PBEsol + transition-state theory with r2SCAN vibrations gives the Si adatom on a CuAl2-type Ta2Si(211) surface whose outermost layer is silicon (top atoms shifted to the lowest form found in the cut's own cell) (remark: the same calculation in r2SCAN missed its lab check on pure metals' adatoms; a lower path may exist; this form of the face wouldn't be stable in equilibrium) a log10 of the defect's own diffusion coefficient in cm²/s at 300 °C (across [-111]) of -17.1.
B3LYP-D4/C-PCM predicts that the aqueous cleavage of the B-N bond of B(OH)2-NHBH2 (a cluster model of boron nitride) by F⁻ (3 further explicit waters, etchant at 1 mol/L, associative path) (remark: this method missed its lab check) has a Gibbs energy rise at 25 °C (between the two points that set ωB97M-V's barrier) of 122.0 kJ/mol.
HSE06 on r2SCAN+rVV10 geometries gives paired Y_Zr and V_O at the 180° DW on (100) in o-ZrO2 (Pca2_1) (with the tetragonal pattern reversed and the polar layers in register, charge +1, defect at (0, 0, 0) and (-0.25, -0.25, 0.25) of the non-polar parent's cell, 3-fold O site, one defect per 51 Å² of wall) (remark: not checked against measurements; uncorrected for its images' field, which can attract the wall) a size of its energy difference between the two domains of 0.006 eV.
PBE0-D3(BJ)//ωB97X-D3(BJ) predicts that the gas-phase dissociative ionization e⁻ + Cu(dmap) → Cu + dmap⁺ (rearranged) + 2 e⁻ (dmap: 1-dimethylamino-2-propoxo) (remark: not checked against measurements) has a thermochemical threshold energy at 0 K of 7.74 eV.
LAK + Boltzmann transport with a constant mean free path gives YNiGe2 in Cmcm, #63 (r2SCAN structure, axes a < c < b) (remark: the same calculation in r2SCAN missed its lab check) an apparent carrier density from the size of the mean Hall coefficient at 295 K of 2.57 ×10²² cm⁻³ and a Hall mobility at 295 K per nm of mean free path of 1.61 cm²/(V s).
B2GP-PLYP-D3(BJ)//ωB97X-D3(BJ) predicts that the gas-phase dissociative ionization e⁻ + InH3(py) → InH2(py)⁺ + H + 2 e⁻ (py: pyridine) (remark: not checked against measurements) has a thermochemical threshold energy at 0 K of 8.19 eV.
ωB97X-D3(BJ) predicts that the reactant complex of the gas-phase ligand exchange Ru(C2H5)Cp(CO)2 + Al(CH3)3 → Ru(CH3)Cp(CO)2 + Al(C2H5)(CH3)2 (singlet) has an entropy at 298 K and 1 bar relative to the separated reactants of -179.1 J/(mol K) and a total Hirshfeld charge on the first reactant's atoms of 0.14 e.
r2SCAN molecular dynamics predicts that the recoil ejection of Al from the surface of bare Al(100) (kick 25° from the outward normal at a random open azimuth to the Al atom, which has 8 Al-Al bonds to the surface and is outermost, 1.27 nm² cell at 0 K, one trajectory after a recoil of 5.666 eV) has a force pulling the Al back (at 77.48 fs) of 1.09 eV/Å, a force pulling the Al back (at 95.29 fs) of 0.89 eV/Å, a force pulling the Al back (at 117.26 fs) of 0.45 eV/Å and a force pulling the Al back (at 145.65 fs) of 0.23 eV/Å.